Simulation summary

CaF2-type Al2Pt, +1.12% [001]/[110] shear strain by PET-MAD-S 1.6 (machine-learned potential) -> lowest ω_opt(Γ) (< 0 if imaginary) 230.0 cm^-1
Cd4SSe3 in R3m, -2% biaxial strain in the (0001) plane by GGA-PBEsol -> lowest ω_opt(Γ) (< 0 if imaginary) 26.34 cm^-1
tetragonal Co2CsP2 in I4/mmm, [001] axis strained uniaxially by +0.8% by PET-OMat-S (machine-learned potential) -> lowest ω_opt(Γ) (< 0 if imaginary) 62.98 cm^-1
tetragonal YCa2Ba in P4/mmm by HSE -> lowest ω_opt(Γ) (< 0 if imaginary) 54.39 cm^-1
hexagonal Al3PAs2 in P63mc by PET-OMAD-S+D3(BJ) (machine-learned potential) -> lowest ω_opt(Γ) (< 0 if imaginary) 42.35 cm^-1, direction-averaged lattice contribution to the thermal conductivity at 300 K 34.85 W m⁻¹ K⁻¹, κ_L perpendicular to c at 300 K 38.23 W m⁻¹ K⁻¹, c-axis lattice thermal conductivity at 300 K 28.10 W m⁻¹ K⁻¹, average lattice thermal conductivity of the isotopically pure crystal at 300 K 34.85 W m⁻¹ K⁻¹
monoclinic GaIn3P3Sb in Cm by GGA-PBEsol -> lowest ω_opt(Γ) (< 0 if imaginary) 34.80 cm^-1
cubic ZnRu2W in Fm-3m, at a pressure of 2.5 GPa by HSE -> lowest ω_opt(Γ) (< 0 if imaginary) 143.1 cm^-1
monoclinic AuCs4HCl2 in P2/m, [010] axis strained uniaxially by +1% by PET-MAD-S 1.6 (machine-learned potential) -> lowest ω_opt(Γ) (< 0 if imaginary) 24.59 cm^-1
orthorhombic Ga2ScN3 in Cmc21 by GGA-PBEsol -> lowest ω_opt(Γ) (< 0 if imaginary) 94.49 cm^-1, direction-averaged lattice contribution to the thermal conductivity at 300 K 53.16 W m⁻¹ K⁻¹, average lattice thermal conductivity of the isotopically pure crystal at 300 K 55.86 W m⁻¹ K⁻¹
monoclinic CdSbO2F in P21/m, -0.5% isotropic strain within the (100) plane by r2SCAN+D3(BJ) -> lowest ω_opt(Γ) (< 0 if imaginary) 34.03 cm^-1
trigonal IrLaSr in P3m1 by GGA-PBEsol -> lowest ω_opt(Γ) (< 0 if imaginary) 85.06 cm^-1, ab-plane electron-phonon resistivity at 300 K 44.04 μΩ cm, phonon-limited resistivity along the c axis at 300 K 42.73 μΩ cm, EPC constant λ 0.196, electron mean free path at 300 K 9.804 nm
monoclinic CaSr2BaSe4 in P2/m, under uniaxial strain of -3% in the [100] direction, other dimensions fixed by PET-OMAD-S+D3(BJ) (machine-learned potential) -> lowest ω_opt(Γ) (< 0 if imaginary) 56.70 cm^-1
NbRuNiAl in I-4m2, at 4 GPa by r²SCAN -> lowest ω_opt(Γ) (< 0 if imaginary) 155.3 cm^-1
orthorhombic BiCa2Sb2 in Immm, +2.4% (100) biaxial strain, out-of-plane dimension fixed by HSE -> lowest ω_opt(Γ) (< 0 if imaginary) 53.49 cm^-1
tetragonal CuMoTi in P4/nmm by GGA-PBEsol -> lowest ω_opt(Γ) (< 0 if imaginary) 119.0 cm^-1
Ag3Si2 in R-3m, on the lattice of Cu3Si2 by r²SCAN -> lowest ω_opt(Γ) (< 0 if imaginary) 95.22 cm^-1
CuZnIn in F-43m, on the lattice of PtZnIn by LDA -> lowest ω_opt(Γ) (< 0 if imaginary) 104.2 cm^-1
tetragonal Pt3Ta2 in I4/mmm by HSE -> lowest ω_opt(Γ) (< 0 if imaginary) 37.13 cm^-1
L12 ZrAl3 in Pm-3m, at 6 GPa by LDA -> lowest ω_opt(Γ) (< 0 if imaginary) 233.7 cm^-1
monoclinic MoSnTe4 in Cm by LDA -> lowest ω_opt(Γ) (< 0 if imaginary) 48.61 cm^-1
orthorhombic ordered Si0.5Ge0.5Cl2 in Pmn21, +3% isotropic strain within the (100) plane by rVV10 (remark: doubtful: two programs disagree under rVV10) -> lowest ω_opt(Γ) (< 0 if imaginary) 11.13 cm^-1
BaCa3Se4 in Cmmm, on the lattice of BaCa3S4 by GGA-PBEsol -> lowest ω_opt(Γ) (< 0 if imaginary) 66.13 cm^-1, relative permittivity ε_r (electronic contribution, averaged over directions) 6.288, n_∞ (orientational average) 2.508
tetragonal Ag2BeGeS4 in I-4, +2.25% [110]/[001] shear strain by GGA-PBEsol -> lowest ω_opt(Γ) (< 0 if imaginary) 35.50 cm^-1, relative permittivity ε_r (electronic contribution, averaged over directions) 7.855, n_∞ (orientational average) 2.803
Ag2GaScS4 in I-4 by GGA-PBEsol -> lowest ω_opt(Γ) (< 0 if imaginary) 30.34 cm^-1, relative permittivity ε_r (electronic contribution, averaged over directions) 7.141, n_∞ (orientational average) 2.672